Simulation summary

1. dimerized Si(100) (2×1) with a single Br chemisorbed on every dimer atom, one impact of a neutral 75 eV Ar atom, impinging along the normal 0.1 Å from the top atom (Br), path 0.10 Å from Br raised 2.1 Å above the top and 0.70 Å from Si at the top, 0 K substrate, depth positive below the host's top atom, negative above: r2SCAN molecular dynamics (remark: one trajectory, not a mean) instantaneous projectile kinetic energy (t = 0.7 fs) 75.01 eV, instantaneous projectile kinetic energy (t = 4.1 fs) 74.98 eV, instantaneous projectile kinetic energy (t = 7.5 fs) 74.33 eV, instantaneous projectile kinetic energy (t = 11 fs) 69.25 eV, instantaneous projectile kinetic energy (t = 14.8 fs) 36.84 eV, instantaneous projectile kinetic energy (t = 16.6 fs) 7.77 eV